Simulation summary

| formula | symmetry | system | experimental value | functional | remark | result |
|---|---|---|---|---|---|---|
| Fe5Co2Ni5 | C2/m | +2.25% shear strain between [010] and [001] | - | r2SCAN | - | N(E) within ~0.4 eV of EF 0.648 states/eV per atom; spin polarisation in the vicinity of the Fermi level -59.41 %; maximum local spin moment 3.043 Bohr magnetons; ΔE vs. the undeformed cell 2.154 meV/atom; stress in shear 2.710 GPa |
| AgNiCuAl | Pmmm | - | - | optPBE-vdW | - | formation energy per atom -0.14 eV per atom |
| MnBiO3 | Pm-3m | - | MnBiO3 (monoclinic perovskite, C2): ordered moment = 3.2 μB (for Mn, 20 K, neutron powder diffraction) | HSE06 | - | N(E) within ~0.2 eV of EF 0.113 states/eV per atom; spin polarisation in the vicinity of the Fermi level 62.19 %; maximum local spin moment 3.554 Bohr magnetons |
| FeGaIn | Pmmm | - | - | LDA | - | total magnetic moment per atom 0.00 Bohr magnetons per atom |
| CrAl₃ | I4/mmm | +2% strain applied along the [001] axis | - | SOGGA11 | not the ground state | N(E) within ~0.2 eV of EF 0.564 states/eV per atom; spin polarisation in the vicinity of the Fermi level 25.66 %; maximum local spin moment 1.845 Bohr magnetons |
| SrZnSi | Pnma | - | - | TASK | - | N(E) within ~0.4 eV of EF 0.087 states/eV per atom |
| Fe7Cr6 | R-3m | +2% biaxial strain in the (0001) plane | - | MEAM (force field) | - | volume 12.5 A^3/atom |
| MgCdZnS₃ | P6₃mc | - | - | r2SCAN | - | volume 22.5 A^3/atom |
| MgBi₂O₆ | P4̄2₁m | - | - | SevenNet-0 (machine-learned potential) | - | single-crystal elastic constant C44 36.00 GPa; Poisson's ratio (Voigt–Reuss–Hill average) 0.325 |
| TaMo₂S₃Se₃ | Cm | +0.5% isotropic strain within the (001) plane | - | r2SCAN+D3(BJ) | - | volume 19.7 A^3/atom |
| NiWO4 | P2/c | spins up-down-up-down | - | PBEsol | - | mean NN distance 1.878 Å |
| NbPt | P2/m | - | NbPt (phase not stated): band gap = 0 eV (a metal, no gap) | SCAN | - | calculated band-gap energy 0.00 eV |